Calculated properties

compound	case	method	remark	result
an extra B atom in amorphous Ti60Ni40	in one cell, at the most stable site, with nearby atoms Ni 2.17, Ti 2.33, Ti 2.34, Ti 2.38, Ti 2.43, Ti 2.43, Ti 2.43, Ti 2.47, Ti 2.97 Å away	r²SCAN	a most stable site has a host atom moved to another place, and a lower one may have been missed; a learned potential made the glass	Bader charge of B -1.90 e; rough partial volume of B 1.5 Å³; change in the cell's magnetic moment on adding B -0.55 μB; largest displacement of a host atom (one of Ni) 4.21 Å
h-BN	B-on-N antisite defect next to an O atom occupying a N lattice site (BN–ON), +1 charge state, lattice parameters fixed at experimental values	r²SCAN	-	Bader charge of B (one atom 2.8 Å from the defect's centre) 1.41 e; Bader charge of N (mean over 2 atoms 3.3 Å from the defect's centre) -2.21 e; Bader charge of N (mean over 2 atoms 3.4 Å from the defect's centre) -2.20 e; Bader charge of N (one atom 3.7 Å from the defect's centre) -2.22 e; Bader charge of N (one atom 3.9 Å from the defect's centre) -2.20 e; Bader charge of B (one atom 4.0 Å from the defect's centre) 2.23 e